DFT results

r2SCAN+U run on Mn₄WO₅ (I4/m) finished: formation enthalpy = -1.59 eV per atom
r2SCAN+rVV10 run on SmAlSF4 (Amm2) finished: formation enthalpy = -3.64 eV per atom